Calculated properties

## rutile-type zirconium dioxide (001), t$_{film}$ = 8.1 Å
LDA results
remark: doubtful: it includes the strain energy of another functional's geometry
surface energy: 2.17 J/m2
observed: ZrO2 (amorphous): mean surface energy 0.7 J/m² (surface enthalpy, derived from experimental data)

## YbSi (001) (Cmcm), t$_{film}$ = 5.8 Å
r²SCAN results
remark: doubtful: two programs disagree under PBEsol
surface energy: 1.10 J/m2

## Hf$_2$TiC$_3$ (010) (Cmmm), t$_{film}$ = 20.3 Å
r²SCAN results
surface energy: 1.84 J/m2

## Mo2Co2NiSi4 (P3m1), (11-20) surface, 5.6 Å film
PBEsol results
surface energy: 2.08 J/m2

## V$_3$B$_4$ (100) (Immm), t$_{film}$ = 4.4 Å
LDA results
remark: doubtful: it includes the strain energy of another functional's geometry
surface energy: 4.43 J/m2

## HfTiSi$_2$ (010) (P2$_1$/m), t$_{film}$ = 3.7 Å
PBE results
remark: doubtful: it includes the strain energy of another functional's geometry
surface energy: 1.94 J/m2

## MoCo$_3$ (111) (Pm-3m), t$_{film}$ = 8.2 Å
PBEsol results
surface energy: 2.89 J/m2

## Na$_3$Ag$_2$Cl$_5$ (11-20) (R-3m), t$_{film}$ = 6.1 Å
PBE results
surface energy: 0.27 J/m2

## BTaO4 (I41/amd), (110) surface, 4.4 Å film
PET-OMAD-S (machine-learned potential) results
surface energy: 1.69 J/m2

## AgAl$_3$ (11-20) (P-6m2), t$_{film}$ = 10.1 Å
r²SCAN results
surface energy: 0.99 J/m2

## baddeleyite-type TaNO (001), t$_{film}$ = 10.3 Å
PBE results
surface energy: 1.56 J/m2

## TiReSi (P-62m), (10-10) surface, 7.8 Å film
PBE results
remark: doubtful: it includes the strain energy of another functional's geometry
surface energy: 2.88 J/m2